Calculations on a neutral Sn-on-Te antisite (Sn_Te) (next to 2 Ca, 3 Sn and 1 Sr) in ordered Sr₀.₅Ca₀.₅SnTe₂ (P2/m, monoclinic) (32-atom supercell) with PBEsol (remark: doubtful) yield a net magnetic moment of the simulation cell (spin only) of 0.309 Bohr magnetons and a largest single-site spin moment (m_max) of 0.049 Bohr magnetons.